Calculated properties

r2SCAN meta-GGA predicts that silicon-doped InAs (F-43m) with a dopant concentration of 2.8×10²⁰ atoms/cm³ (1.56% of the indium replaced) (periodically repeated neutral impurity, at the pure host's r2SCAN+rVV10 lattice constants, SOC not included) (remark: not checked against measurements; the sampled k-points may miss some valleys) has a penetration of the Fermi level into the conduction band of the impurity-free host with as many electrons in a uniform positive background of 1.201 eV.

LAK on r2SCAN geometries gives tellurium-doped InP (F-43m) with a dopant concentration of 6.1×10²⁰ atoms/cm³ (3.12% of the phosphorus replaced) (periodically repeated neutral impurity, at the pure host's r2SCAN+rVV10 lattice constants, SOC not included) (remark: not checked against measurements; the sampled k-points may miss some valleys) a penetration of the Fermi level into the conduction band of 0.808 eV.